Relaxed structures from a DFT study of one HF molecule in amorphous GeS2

They can include metastable forms, forms that only their symmetry keeps from distorting, and reference structures, such as a clean host or a free molecule. Many lattices were held, and may come from another functional. Learned potentials proposed many of the starting structures, and made any amorphous part.

A cell of the film with one added HF (1 F, 34 Ge, 1 H and 68 S atoms), relaxed in r2SCAN+rVV10:
104
Lattice="14.2272 -0.506 -0.2694 -0.4962 14.2241 -0.0402 -0.2698 -0.0432 13.937" pbc="T T T"
Ge 9.951 1.455 0.169
Ge 12.774 3.211 0.206
Ge 2.478 8.912 0.195
Ge 6.881 1.447 0.304
S 8.541 10.12 0.742
S 13.582 1.203 0.78
S 4.766 1.541 0.903
F 10.474 12.845 1.038
S -0.108 5.413 1.106
S 8.662 6.359 1.134
S 11.811 8.63 1.235
S 10.912 3.26 1.399
Ge 11.004 6.114 1.539
S 5.728 8.115 1.554
S 5.476 11.876 1.628
S 8.323 1.055 1.855
Ge 7.961 8.262 1.905
H 10.44 12.361 1.857
S 5.412 4.946 1.994
S -0.276 12.158 2.055
S 2.655 9.458 2.385
Ge 4.856 9.897 2.486
Ge 4.543 2.998 2.583
S 2.336 2.658 2.696
Ge 12.594 10.204 2.708
S 2.105 6.262 3.619
S 10.722 11.047 3.609
Ge 1.204 11.406 3.708
S 11.396 6.288 3.848
Ge 5.918 12.269 3.761
S 12.012 0.256 3.936
S 13.613 3.497 3.899
S 8.077 12.685 3.961
Ge 6.2 4.919 4.105
S 8.328 8.526 4.078
Ge 1.609 4.157 4.165
S 8.386 4.717 4.401
S -0.288 9.702 4.375
S 4.643 13.919 4.485
S 5.52 2.852 4.574
S 5.318 10.295 4.62
Ge 9.437 6.679 4.699
Ge 11.431 12.586 5.079
Ge 13.093 1.77 5.205
S 5.407 6.574 5.38
Ge 3.218 6.193 5.548
S 13.382 11.99 5.99
S 8.298 1.28 6.06
Ge 8.134 13.293 6.09
S 2.544 4.158 6.198
S 0.714 1.397 6.397
S 11.486 2.464 6.571
Ge 4.798 13.456 6.657
S 9.493 7.434 6.838
S 2.485 7.835 6.883
S 2.919 12.307 6.885
S 10.093 12.632 6.893
S 13.044 5.905 6.999
S 13.542 13.656 7.2
S 6.577 12.23 7.269
S 7.026 4.053 7.605
Ge 7.187 1.853 7.888
Ge 12.415 3.964 7.929
S 5.108 1.008 7.999
Ge 11.206 6.656 8.026
S 5.716 8.409 8.248
Ge 3.758 7.486 8.673
S 10.713 4.753 9.134
S 3.829 5.298 9.068
S 0.751 11.026 9.074
Ge 2.634 12.216 9.077
S -0.202 3.323 9.24
S 11.982 8.303 9.371
S 8.568 9.375 9.427
Ge 5.935 4.668 9.456
S 8.459 1.349 9.675
S 2.562 -0.052 10.006
S 4.553 11.571 10.046
Ge 6.883 8.095 10.11
S 2.617 8.383 10.365
S 7.351 5.956 10.612
S 5.223 2.941 10.694
Ge 10.309 8.879 10.725
S 0.263 11.171 11.06
S 13.401 -0.133 11.181
Ge 7.033 1.805 11.302
Ge -0.307 4.041 11.325
S -0.004 6.228 11.274
Ge 4.077 9.778 11.258
Ge 0.547 13.372 11.387
S 11.926 3.138 11.991
S 5.969 8.889 11.975
S 10.858 10.62 12.046
S 9.722 7.47 12.357
S 6.44 0.012 12.465
S 1.369 3.111 12.453
S 7.81 3.012 13.063
Ge 0.274 1.277 13.179
S 3.248 10.574 13.168
Ge 0.517 6.592 13.386
S 1.241 13.858 13.459
Ge 10.058 9.29 13.649
S 0.057 8.764 13.659
S 2.735 6.738 13.777

A cell of the film with one added HF (1 F, 34 Ge, 1 H and 68 S atoms), relaxed in r2SCAN+rVV10:
104
Lattice="14.2272 -0.506 -0.2694 -0.4962 14.2241 -0.0402 -0.2698 -0.0432 13.937" pbc="T T T"
Ge 9.934 1.569 0.083
Ge 12.732 3.383 0.102
Ge 6.901 1.351 0.32
Ge 2.565 8.951 0.303
S 13.49 1.385 0.737
S 8.633 10.023 0.674
S 4.793 1.405 0.933
S -0.1 5.479 1.087
S 8.641 6.233 1.104
S 11.752 12.33 1.135
S 10.868 3.417 1.302
Ge 10.981 6.074 1.433
S 11.827 8.638 1.386
S 5.778 8.054 1.539
S 5.667 11.796 1.663
S 8.413 1.007 1.82
Ge 8.001 8.182 1.828
S 5.413 4.861 1.978
Ge -0.436 13.543 2.344
S 2.741 9.553 2.435
Ge 4.936 9.841 2.515
Ge 12.11 10.623 2.48
Ge 4.56 2.909 2.574
S 2.35 2.605 2.684
S -0.017 11.471 3.258
S 2.078 6.216 3.657
S 11.361 6.002 3.78
Ge 6.052 12.195 3.802
S 13.666 3.304 3.935
S 8.389 8.423 4.005
S 8.202 12.657 4.025
S 12.272 -0.026 4.06
Ge 6.185 4.846 4.096
H 12.711 7.527 4.114
Ge 1.65 4.091 4.184
F 13.353 8.236 4.179
S 10.838 10.595 4.321
S 8.366 4.617 4.407
S 4.688 13.803 4.501
S 5.517 2.774 4.571
S 5.46 10.216 4.645
Ge 9.437 6.568 4.66
Ge 13.261 1.595 5.308
S 5.412 6.521 5.354
Ge 11.512 12.403 5.393
Ge 3.222 6.152 5.571
S 8.306 1.272 6.078
Ge 8.176 13.288 6.145
S 2.591 4.098 6.211
S 13.401 11.926 6.463
S 0.863 1.281 6.576
S 11.593 2.295 6.598
Ge 4.829 13.4 6.682
S 9.549 7.388 6.766
S 13.074 5.819 6.895
S 2.519 7.785 6.929
S 2.922 12.323 6.998
S 10.101 12.755 7.106
S 6.618 12.2 7.304
S 7 4.037 7.628
S -0.637 14.187 7.762
Ge 7.193 1.84 7.901
Ge 12.47 3.896 7.874
Ge 11.256 6.589 7.947
S 5.132 0.968 8.01
S 5.783 8.281 8.271
Ge 3.798 7.427 8.713
S 10.737 4.683 9.033
S 3.819 5.24 9.124
S -0.095 3.37 9.23
S 0.87 11.001 9.199
Ge 2.749 12.2 9.207
S 12.05 8.216 9.298
S 8.647 9.218 9.424
Ge 5.922 4.607 9.501
S 8.477 1.349 9.692
S 4.702 11.493 10.046
Ge 6.939 7.99 10.144
S 2.701 -0.115 10.272
S 2.703 8.351 10.416
S 5.204 2.861 10.715
S 7.347 5.85 10.692
Ge 10.404 8.745 10.707
S 0.25 11.15 11.143
S 13.402 -0.118 11.16
Ge 7.027 1.746 11.307
Ge -0.253 4.109 11.3
S 0.091 6.286 11.28
Ge 4.174 9.741 11.302
Ge 0.529 13.34 11.486
S 11.93 3.27 11.887
S 6.063 8.833 12.003
S 10.984 10.468 12.032
S 9.864 7.326 12.348
S 6.503 -0.07 12.469
S 1.369 3.115 12.467
S 7.748 2.987 13.081
Ge 0.196 1.333 13.176
S 3.335 10.576 13.181
Ge 0.584 6.671 13.402
Ge 10.179 9.152 13.647
S 1.042 13.837 13.634
S 0.133 8.823 13.732
S 2.784 6.765 13.824

A cell of the film with one added HF (1 F, 34 Ge, 1 H and 68 S atoms), relaxed in r2SCAN+rVV10:
104
Lattice="14.2272 -0.506 -0.2694 -0.4962 14.2241 -0.0402 -0.2698 -0.0432 13.937" pbc="T T T"
Ge 9.924 1.554 0.152
Ge 12.782 3.228 0.198
Ge 2.488 8.918 0.179
Ge 6.87 1.467 0.308
S 13.573 1.213 0.786
S 8.553 10.147 0.793
S 4.756 1.552 0.899
S -0.087 5.417 1.093
S 8.687 6.391 1.185
S 11.833 8.654 1.202
S 10.915 3.308 1.388
Ge 11.028 6.166 1.595
S 5.741 8.131 1.553
S 5.493 11.899 1.624
S 8.324 1.117 1.859
S 5.418 4.955 1.991
Ge 7.963 8.287 1.956
S -0.31 12.211 2.12
S 2.668 9.482 2.366
Ge 4.868 9.919 2.471
Ge 4.537 3.013 2.581
S 2.331 2.67 2.685
Ge 12.562 10.211 2.709
S 2.099 6.273 3.613
S 10.738 10.931 3.737
Ge 1.22 11.406 3.698
Ge 5.94 12.282 3.76
S 12.009 0.214 3.92
S 13.602 3.493 3.876
S 11.398 6.36 3.904
S 8.101 12.682 3.957
Ge 6.206 4.924 4.103
S 8.289 8.528 4.138
Ge 1.598 4.168 4.155
S -0.213 9.572 4.188
S 8.391 4.725 4.399
S 4.658 13.928 4.484
S 5.516 2.859 4.568
S 5.316 10.309 4.608
Ge 9.425 6.694 4.753
Ge 11.438 12.554 5.091
Ge 13.091 1.747 5.17
S 5.404 6.578 5.374
Ge 3.215 6.197 5.541
H 13.007 8.906 5.702
S 13.406 11.993 5.981
S 8.299 1.288 6.056
Ge 8.15 13.301 6.086
S 2.532 4.164 6.188
S 0.743 1.4 6.325
F 12.507 8.842 6.517
S 11.5 2.43 6.558
Ge 4.806 13.461 6.656
S 9.432 7.359 6.909
S 2.477 7.837 6.877
S 2.919 12.324 6.881
S 10.106 12.657 6.908
S 13.057 5.881 7.018
S 6.588 12.237 7.263
S -0.605 14.163 7.435
S 7.019 4.06 7.598
Ge 7.187 1.861 7.882
Ge 12.418 3.938 7.921
S 5.111 1.01 8.001
Ge 11.222 6.651 8.035
S 5.705 8.403 8.245
Ge 3.745 7.487 8.67
S 10.722 4.724 9.124
S 3.813 5.297 9.065
S 0.741 11.033 9.063
Ge 2.628 12.22 9.073
S -0.204 3.279 9.232
Ge 5.921 4.67 9.447
S 8.557 9.366 9.431
S 11.973 8.249 9.45
S 8.461 1.364 9.675
S 2.567 -0.055 10.03
S 4.555 11.573 10.028
Ge 6.87 8.091 10.108
S 2.608 8.393 10.36
S 7.328 5.952 10.617
S 5.216 2.942 10.692
Ge 10.276 8.835 10.742
S 0.26 11.16 11.052
S 13.391 -0.154 11.194
Ge 4.075 9.786 11.245
Ge 7.033 1.819 11.297
Ge -0.29 4.011 11.31
S 0.057 6.191 11.251
Ge 0.543 13.357 11.395
S 11.936 3.151 11.986
S 5.959 8.89 11.973
S 10.833 10.59 12.048
S 9.65 7.458 12.391
S 6.457 0.027 12.472
S 1.373 3.08 12.456
S 7.789 3.047 13.063
Ge 0.265 1.261 13.188
S 3.251 10.585 13.157
Ge 0.552 6.576 13.366
S 1.224 13.836 13.476
S 0.074 8.748 13.623
Ge 10.022 9.279 13.658
S 2.765 6.745 13.78

A cell of the film with one added HF (1 F, 34 Ge, 1 H and 68 S atoms), relaxed in r2SCAN+rVV10:
104
Lattice="14.2272 -0.506 -0.2694 -0.4962 14.2241 -0.0402 -0.2698 -0.0432 13.937" pbc="T T T"
Ge 9.942 1.5 0.165
Ge 12.77 3.233 0.207
Ge 2.484 8.92 0.181
Ge 6.869 1.454 0.293
S 8.575 10.117 0.718
S 13.567 1.22 0.791
S 4.755 1.575 0.884
S -0.088 5.418 1.098
S 8.679 6.367 1.134
S 11.852 8.639 1.281
S 10.907 3.31 1.399
Ge 11.026 6.116 1.545
S 5.743 8.132 1.536
S 5.5 11.885 1.623
S 8.308 1.09 1.854
Ge 7.97 8.27 1.902
S 5.407 4.966 1.998
S -0.299 12.199 2.101
S 2.661 9.47 2.368
Ge 4.862 9.91 2.474
Ge 4.541 3.014 2.581
S 2.337 2.665 2.708
Ge 12.584 10.239 2.771
S 2.107 6.269 3.629
S 10.718 11.004 3.696
Ge 1.22 11.426 3.709
Ge 5.93 12.275 3.762
S 12.013 0.24 3.941
S 13.62 3.498 3.903
S 11.402 6.29 3.857
S 8.088 12.684 3.962
Ge 6.207 4.927 4.103
S 8.323 8.533 4.077
Ge 1.615 4.164 4.181
S 8.392 4.727 4.398
S -0.249 9.716 4.383
S 4.641 13.923 4.469
S 5.526 2.859 4.567
S 5.314 10.3 4.611
Ge 9.44 6.69 4.697
Ge 11.424 12.574 5.102
Ge 13.088 1.762 5.199
S 5.418 6.581 5.381
Ge 3.23 6.201 5.552
S 8.282 1.29 6.041
S 13.377 12.01 6.033
Ge 8.133 13.305 6.089
S 2.556 4.169 6.21
S 0.711 1.41 6.404
S 11.479 2.462 6.562
Ge 4.792 13.476 6.644
S 9.503 7.445 6.837
S 2.503 7.846 6.887
S 2.908 12.336 6.883
S 10.087 12.673 6.919
S 13.054 5.893 6.996
S 13.537 13.683 7.226
S 6.566 12.247 7.262
S 7.047 4.064 7.615
Ge 7.184 1.858 7.878
Ge 12.413 3.953 7.923
S 5.096 1.033 7.978
Ge 11.213 6.646 8.013
S 5.738 8.417 8.251
Ge 3.775 7.496 8.674
S 10.713 4.752 9.126
S 3.85 5.31 9.087
S 0.759 11.042 9.071
Ge 2.638 12.238 9.076
S -0.213 3.306 9.241
S 11.998 8.29 9.363
Ge 5.956 4.673 9.465
S 8.584 9.4 9.473
S 8.451 1.291 9.648
S 2.567 -0.039 10.029
S 4.563 11.586 10.034
Ge 6.889 8.101 10.121
S 2.621 8.4 10.354
S 7.376 5.968 10.616
S 5.25 2.946 10.705
Ge 10.331 8.836 10.725
S 0.272 11.173 11.058
S 13.379 -0.152 11.191
Ge 4.077 9.797 11.248
Ge 7.049 1.77 11.285
Ge -0.314 4.033 11.322
S 0.013 6.217 11.26
Ge 0.543 13.375 11.394
H 9.526 12.215 11.749
F 9.019 13.011 11.681
S 11.917 3.151 11.995
S 5.959 8.892 11.976
S 10.952 10.561 12.068
S 9.773 7.438 12.373
S 6.407 0.012 12.469
S 1.354 3.095 12.453
S 7.837 2.994 13.039
Ge 0.248 1.271 13.185
S 3.25 10.588 13.16
Ge 0.53 6.593 13.371
S 1.217 13.855 13.475
S 0.065 8.765 13.634
Ge 10.101 9.244 13.687
S 2.747 6.746 13.764

A cell of the film with one added HF (1 F, 34 Ge, 1 H and 68 S atoms), relaxed in r2SCAN+rVV10:
104
Lattice="14.2272 -0.506 -0.2694 -0.4962 14.2241 -0.0402 -0.2698 -0.0432 13.937" pbc="T T T"
Ge 9.948 1.6 0.146
Ge 12.817 3.249 0.187
Ge 2.592 8.86 0.281
Ge 6.902 1.443 0.352
H 1.127 12.292 0.409
S 8.606 10.142 0.739
S 13.559 1.208 0.781
F 1.182 11.436 0.879
S 4.796 1.493 0.97
S 0.034 5.34 1.085
S 8.82 6.363 1.107
S 11.865 8.774 1.24
S 10.951 3.381 1.361
Ge 11.16 6.215 1.516
S 5.856 8.064 1.509
S 5.569 11.813 1.648
S 8.391 1.128 1.878
Ge 8.061 8.248 1.871
S 13.052 12.283 1.928
S 5.429 4.914 2.016
S 2.805 9.37 2.446
Ge 4.968 9.813 2.498
Ge 4.563 2.973 2.633
S 2.36 2.603 2.75
Ge 12.319 10.409 2.775
Ge 0.842 12.091 3.182
S 2.091 6.212 3.633
S 11.479 6.343 3.835
Ge 5.959 12.229 3.784
S 13.597 3.419 3.883
S -0.083 10.11 3.96
S 8.1 12.718 4.009
S 11.808 0.222 4.102
Ge 6.251 4.896 4.115
S 8.327 8.458 4.065
Ge 1.597 4.11 4.201
S 10.639 10.745 4.181
S 8.444 4.69 4.391
S 4.627 13.867 4.464
S 5.558 2.836 4.61
S 5.418 10.241 4.637
Ge 9.501 6.655 4.679
Ge 13.011 1.745 5.244
Ge 11.352 12.544 5.277
S 5.425 6.551 5.37
Ge 3.234 6.16 5.548
S 8.283 1.285 6.093
S 13.352 12.053 6.131
Ge 8.111 13.3 6.146
S 2.547 4.136 6.226
S 0.652 1.424 6.427
S 11.445 2.525 6.613
Ge 4.772 13.456 6.642
S 9.53 7.407 6.819
S 2.522 7.817 6.879
S 2.895 12.3 6.875
S 13.097 5.915 7.001
S 10.021 12.682 7.086
S 6.533 12.232 7.289
S 14.011 -0.5 7.354
S 7.042 4.053 7.647
Ge 7.166 1.85 7.911
Ge 12.439 3.994 7.946
S 5.081 1.016 7.983
Ge 11.261 6.688 8.017
S 5.756 8.372 8.24
Ge 3.79 7.467 8.669
S 3.839 5.28 9.077
S 0.769 10.998 9.114
Ge 2.655 12.185 9.069
S -0.178 3.314 9.226
S 10.779 4.818 9.184
S 12.039 8.352 9.338
S 8.617 9.331 9.375
Ge 5.94 4.66 9.492
S 8.438 1.325 9.7
S 2.587 -0.064 9.996
S 4.57 11.561 10.046
Ge 6.928 8.078 10.101
S 2.671 8.363 10.374
S 5.219 2.927 10.726
S 7.349 5.941 10.66
Ge 10.356 8.893 10.692
S 0.335 11.15 11.113
S 13.394 -0.199 11.206
Ge 7.029 1.796 11.332
Ge -0.262 4.032 11.306
S 0.084 6.205 11.27
Ge 4.127 9.757 11.27
Ge 0.574 13.362 11.354
S 11.973 3.133 11.974
S 6.056 8.927 11.956
S 10.878 10.648 12.003
S 9.799 7.483 12.333
S 1.393 3.047 12.429
S 6.48 0.003 12.517
S 7.78 3.043 13.089
Ge 0.237 1.276 13.18
S 3.328 10.524 13.189
Ge 0.648 6.554 13.377
S 1.326 13.922 13.421
Ge 10.103 9.314 13.619
S 0.164 8.689 13.727
S 2.857 6.693 13.752

A cell of the film with one added HF (1 F, 34 Ge, 1 H and 68 S atoms), relaxed in r2SCAN+rVV10:
104
Lattice="14.2272 -0.506 -0.2694 -0.4962 14.2241 -0.0402 -0.2698 -0.0432 13.937" pbc="T T T"
Ge 9.927 1.486 0.146
Ge 12.755 3.214 0.189
Ge 2.467 8.909 0.204
Ge 6.873 1.452 0.288
S 13.573 1.197 0.749
S 8.552 10.096 0.706
S 4.756 1.577 0.849
S -0.112 5.397 1.092
S 8.656 6.352 1.114
S 11.81 8.598 1.239
H 2.291 13.32 1.349
S 10.898 3.248 1.389
Ge 11 6.123 1.524
S 5.714 8.109 1.534
S 5.569 11.843 1.614
S 8.31 1.073 1.847
Ge 7.945 8.252 1.882
S 5.383 4.952 1.993
S -0.306 12.109 2.192
F 2.584 13.195 2.239
S 2.655 9.471 2.383
Ge 4.859 9.898 2.474
Ge 4.53 2.994 2.568
S 2.328 2.637 2.686
Ge 12.548 10.139 2.796
S 2.084 6.244 3.621
S 10.682 10.951 3.688
S 11.377 6.271 3.836
Ge 1.167 11.312 3.829
Ge 5.935 12.257 3.758
S 12.013 0.19 3.924
S 13.606 3.454 3.88
S 8.092 12.677 3.965
Ge 6.187 4.908 4.096
S 8.29 8.503 4.061
Ge 1.601 4.133 4.157
S 8.371 4.703 4.384
S -0.339 9.565 4.408
S 5.517 2.832 4.55
S 4.654 13.902 4.486
S 5.313 10.285 4.611
Ge 9.417 6.669 4.679
Ge 11.415 12.518 5.08
Ge 13.086 1.715 5.179
S 5.391 6.555 5.38
Ge 3.203 6.169 5.547
S 13.367 11.944 6.01
S 8.287 1.272 6.052
Ge 8.142 13.284 6.092
S 2.536 4.129 6.189
S 0.71 1.354 6.378
S 11.481 2.428 6.544
Ge 4.814 13.435 6.649
S 9.467 7.42 6.818
S 2.465 7.809 6.886
S 2.934 12.278 6.866
S 10.098 12.65 6.911
S 13.023 5.891 6.955
S 13.534 13.624 7.193
S 6.59 12.217 7.277
S 7.006 4.043 7.597
Ge 7.178 1.844 7.876
Ge 12.396 3.95 7.883
S 5.107 0.984 7.997
Ge 11.188 6.642 7.989
S 5.699 8.394 8.244
Ge 3.743 7.469 8.672
S 0.757 10.989 9.04
S 10.699 4.737 9.095
S 3.813 5.281 9.073
Ge 2.637 12.188 9.051
S -0.215 3.331 9.215
S 11.969 8.286 9.334
S 8.555 9.361 9.425
Ge 5.922 4.656 9.452
S 8.465 1.347 9.659
S 2.536 -0.072 9.959
Ge 6.868 8.081 10.105
S 4.544 11.565 10.051
S 2.605 8.369 10.366
S 7.337 5.943 10.608
S 5.226 2.926 10.698
Ge 10.303 8.839 10.704
S 0.233 11.15 11.016
S 13.369 -0.143 11.147
Ge 7.044 1.797 11.287
Ge -0.337 4.059 11.293
S -0.037 6.245 11.265
Ge 4.064 9.767 11.256
Ge 0.505 13.352 11.308
S 11.905 3.136 11.973
S 5.955 8.876 11.971
S 10.878 10.564 12.037
S 9.729 7.421 12.333
S 1.342 3.118 12.413
S 6.456 0.006 12.457
S 7.822 3.013 13.047
Ge 0.238 1.298 13.13
S 3.233 10.569 13.163
Ge 0.502 6.595 13.376
S 1.229 13.887 13.371
Ge 10.065 9.232 13.639
S 0.046 8.765 13.659
S 2.718 6.733 13.771

A cell of the film with one added HF (1 F, 34 Ge, 1 H and 68 S atoms), relaxed in r2SCAN+rVV10:
104
Lattice="13.929 0.1517 0.3745 0.147 13.489 0.2666 0.3714 0.2651 14.7419" pbc="T T T"
S 8.283 0.515 0.3
Ge 8.753 6.303 0.503
Ge 6.302 1.314 0.718
S 1.34 10.843 0.943
S 12.012 2.136 0.97
S 3.118 2.82 1.007
S 10.058 7.798 1.535
S 4.712 5.821 1.72
Ge 2.672 6.716 1.8
H 9.221 1.157 2.117
S 13.172 8.386 2.162
S 8.319 5.005 2.277
S 1.024 0.768 2.642
Ge 0.921 9.439 2.615
S 1.303 5.202 2.696
Ge 12.744 1.083 2.81
S 11.898 12.585 2.778
F 9.595 1.557 2.899
S 5.989 1.859 2.862
S 11.873 5.015 2.857
Ge 10.009 6.205 3.105
S 2.826 8.429 3.211
Ge 13.386 6.535 3.37
S 7.218 8.841 3.363
S 4.902 11.733 4.139
S 8.19 12.438 4.236
S 10.718 9.801 4.257
S 6.025 7.526 4.399
Ge 6.228 13.521 4.36
S 3.096 2.997 4.496
S 0.447 10.574 4.49
Ge 6.859 10.691 4.557
Ge 12.266 11.36 4.588
Ge 1.36 1.619 4.673
S 11.961 1.845 4.787
S 9.629 6.717 5.245
S 13.478 2.998 5.534
S 13.319 7.17 5.507
Ge 11.324 8.13 5.579
S 5.83 1.016 6.097
S 2.147 13.307 6.1
S 5.445 4.701 6.168
Ge 3.404 3.847 6.524
S 11.703 12.413 6.499
Ge 6.223 8.097 6.585
S 7.223 10.064 6.679
S 1.925 5.495 6.849
Ge 3.815 0.521 6.924
S 4.096 8.584 7.144
S 9.593 3.864 7.831
S 11.282 8.606 7.754
S 7.442 6.872 8.025
Ge 11.619 10.779 8.003
S 3.22 2.317 8.138
Ge 3.089 6.902 8.157
S 4.494 12.127 8.238
Ge 6.07 5.137 8.259
S 8.351 0.422 9.03
S 13.714 10.826 9.039
S 11.964 0.756 9.311
Ge 8.51 2.609 9.334
S 12.726 4.45 9.316
S 1.478 7.931 9.342
S 4.363 5.735 9.542
S 6.433 3.36 9.552
S 10.118 10.993 9.591
Ge 10.563 4.582 9.719
Ge 13.733 12.854 9.71
Ge 3.155 11.796 9.976
S 9.839 6.587 10.347
S 1.581 13.452 10.28
S 1.709 4.546 10.443
Ge 10.268 13.075 10.4
Ge 2.571 9.447 10.574
S 4.582 8.658 10.989
S 9.769 3.016 11.116
Ge 13.502 4.593 11.41
S 7.493 10.131 11.677
S 4.45 12.322 11.741
S 3.754 2.21 12.108
Ge 5.341 10.331 12.239
S 12.889 2.624 12.314
S 13.05 6.601 12.277
Ge 10.828 6.767 12.348
Ge 2.691 4.149 12.383
S 1.376 9.992 12.403
S 10.506 13.03 12.544
S 4.306 5.571 12.923
S 10.643 8.908 12.921
Ge 8.232 12.838 13.428
Ge 8.525 9.386 13.542
S 10.156 5.227 13.809
S 1.107 4.372 13.955
S 1.407 0.579 14.09
Ge 3.464 1.496 14.188
Ge 14.04 2.549 14.233
S 7.411 7.571 14.244
Ge 2.637 9.664 14.239
S 6.8 3.561 14.401
S 4.853 10.021 14.384
S 2.169 7.531 14.572
Ge 4.872 4.554 14.838
S 8.653 11.038 14.947
S 5.246 13.586 15.004

A cell of the film with one added HF (1 F, 34 Ge, 1 H and 68 S atoms), relaxed in r2SCAN+rVV10:
104
Lattice="13.929 0.1517 0.3745 0.147 13.489 0.2666 0.3714 0.2651 14.7419" pbc="T T T"
S 8.254 0.414 0.323
Ge 8.774 6.271 0.506
Ge 6.309 1.244 0.74
S 1.352 10.836 0.923
S 12.026 2.142 0.992
S 3.111 2.824 1.009
S 10.051 7.789 1.542
S 4.715 5.811 1.719
Ge 2.673 6.713 1.798
S 13.17 8.387 2.156
S 8.336 4.986 2.295
S 1.072 0.753 2.635
Ge 0.922 9.442 2.598
S 1.302 5.206 2.702
Ge 12.801 1.062 2.793
S 11.851 12.617 2.808
S 5.979 1.857 2.862
S 11.874 5.022 2.878
Ge 10.008 6.211 3.122
S 2.828 8.431 3.203
S 7.218 8.864 3.349
Ge 13.388 6.545 3.378
S 4.887 11.739 4.148
S 8.172 12.46 4.224
S 10.717 9.807 4.263
S 6.041 7.537 4.391
Ge 6.207 13.528 4.373
S 3.113 3.006 4.489
S 0.452 10.595 4.465
Ge 6.853 10.705 4.551
Ge 12.262 11.365 4.599
Ge 1.378 1.635 4.665
S 12.008 1.805 4.771
S 9.628 6.729 5.258
S 13.488 3.022 5.492
S 13.324 7.191 5.511
Ge 11.324 8.142 5.592
S 5.82 1.027 6.106
S 5.452 4.726 6.147
S 2.133 13.329 6.112
Ge 3.415 3.867 6.517
S 11.722 12.407 6.521
Ge 6.225 8.119 6.577
S 7.226 10.085 6.67
S 1.929 5.509 6.827
Ge 3.805 0.534 6.936
S 4.095 8.606 7.119
S 9.569 3.865 7.838
S 11.284 8.606 7.768
S 7.445 6.904 8.019
Ge 11.609 10.78 8.033
S 3.221 2.341 8.136
Ge 3.088 6.923 8.133
Ge 6.081 5.163 8.239
S 4.479 12.133 8.233
S 8.354 0.442 8.98
S 13.693 10.822 9.088
S 11.949 0.748 9.35
S 12.735 4.45 9.295
S 1.476 7.944 9.32
Ge 8.484 2.618 9.363
S 4.361 5.756 9.512
S 6.419 3.412 9.558
S 10.082 10.997 9.592
Ge 10.57 4.575 9.706
Ge 13.718 12.852 9.752
Ge 3.159 11.8 9.986
S 9.849 6.58 10.35
S 1.583 13.454 10.293
S 1.72 4.546 10.436
Ge 10.218 13.08 10.412
Ge 2.573 9.449 10.563
S 4.579 8.652 10.976
S 9.78 3.029 11.116
Ge 13.508 4.593 11.389
S 7.502 10.047 11.666
S 4.486 12.319 11.729
F 7.051 1.78 11.923
S 3.745 2.202 12.121
Ge 5.36 10.318 12.224
S 12.884 2.63 12.307
S 13.064 6.597 12.26
Ge 10.841 6.75 12.347
Ge 2.685 4.144 12.381
S 1.381 9.981 12.398
H 6.885 2.479 12.553
S 10.42 13.061 12.553
S 4.324 5.552 12.908
S 10.652 8.882 12.932
Ge 8.527 9.34 13.549
Ge 8.144 12.773 13.467
S 10.204 5.203 13.824
S 1.105 4.379 13.954
S 1.382 0.583 14.093
Ge 3.442 1.49 14.199
Ge 14.03 2.561 14.224
S 7.429 7.501 14.226
Ge 2.654 9.653 14.224
S 4.869 10.001 14.371
S 6.814 3.539 14.451
S 2.176 7.522 14.567
Ge 4.862 4.551 14.834
S 8.657 10.959 14.976
S 5.205 13.568 15.024

A cell of the film with one added HF (1 F, 34 Ge, 1 H and 68 S atoms), relaxed in r2SCAN+rVV10:
104
Lattice="13.929 0.1517 0.3745 0.147 13.489 0.2666 0.3714 0.2651 14.7419" pbc="T T T"
S 8.208 0.403 0.24
Ge 6.265 1.249 0.647
Ge 8.794 6.327 0.555
S 1.34 10.806 0.835
S 3.074 2.785 0.93
S 12.015 2.151 1.087
S 4.7 5.759 1.646
S 10.064 7.86 1.586
Ge 2.671 6.676 1.736
S 13.176 8.403 2.197
S 8.339 5.073 2.36
S 1.132 0.747 2.601
Ge 0.982 9.437 2.553
S 1.303 5.195 2.691
S 5.979 1.832 2.784
Ge 12.856 1.057 2.864
S 11.859 5.063 2.942
S 11.906 12.609 2.965
S 2.895 8.415 3.099
Ge 10.02 6.294 3.185
S 7.24 8.823 3.338
Ge 13.411 6.557 3.41
S 4.917 11.717 4.102
S 8.205 12.424 4.132
Ge 6.246 13.505 4.295
S 3.245 3.031 4.417
S 6.094 7.487 4.404
S 0.624 10.574 4.442
S 10.815 9.864 4.458
Ge 6.878 10.684 4.509
Ge 1.525 1.643 4.615
Ge 12.43 11.36 4.741
S 12.158 1.783 4.881
S 9.675 6.795 5.339
S 13.653 3.033 5.506
S 13.403 7.184 5.551
Ge 11.418 8.147 5.713
S 5.928 0.999 6.041
S 2.293 13.317 6.007
S 5.569 4.715 6.182
Ge 3.511 3.878 6.454
Ge 6.249 8.132 6.573
S 7.254 10.095 6.637
S 1.994 5.502 6.704
S 12.154 12.349 6.746
Ge 3.916 0.534 6.885
S 4.111 8.632 7.066
S 9.492 3.896 7.901
S 11.479 8.552 7.907
Ge 3.074 6.945 8.039
S 3.307 2.351 8.062
S 7.415 6.963 8.099
Ge 11.674 10.738 8.231
Ge 6.068 5.204 8.298
S 4.606 12.185 8.268
S 8.218 0.489 9.049
S 1.433 7.989 9.156
S 12.633 4.439 9.329
S 11.861 0.673 9.401
Ge 8.417 2.652 9.421
S 9.829 11.047 9.376
S 4.276 5.77 9.473
S 6.384 3.496 9.686
Ge 10.48 4.592 9.784
S 13.371 10.703 9.831
Ge 3.14 11.821 9.904
S 1.629 13.549 9.954
Ge 13.584 12.808 10.228
S 1.649 4.545 10.402
S 9.771 6.596 10.43
Ge 2.532 9.459 10.445
Ge 10.104 13.04 10.387
S 4.539 8.663 10.862
S 9.695 3.033 11.192
Ge 13.45 4.635 11.398
S 7.45 10.019 11.607
S 4.364 12.284 11.745
S 3.665 2.178 12.043
S 13.048 6.669 12.214
Ge 5.306 10.295 12.164
Ge 2.638 4.141 12.336
S 1.358 9.916 12.319
S 12.781 2.699 12.357
Ge 10.828 6.799 12.391
F 13.525 12.844 12.494
S 10.321 12.911 12.525
S 4.278 5.538 12.851
S 10.615 8.941 12.942
H 14.296 13.215 12.943
Ge 8.062 12.793 13.394
Ge 8.466 9.347 13.51
S 1.075 4.4 13.935
S 10.276 5.261 13.909
S 1.285 0.587 14.038
Ge 3.41 1.457 14.116
S 7.439 7.481 14.223
Ge 2.633 9.597 14.152
Ge 13.951 2.611 14.255
S 6.768 3.495 14.322
S 4.848 9.91 14.305
S 2.114 7.482 14.53
Ge 4.852 4.503 14.757
S 8.469 10.984 14.922
S 5.149 13.533 14.974
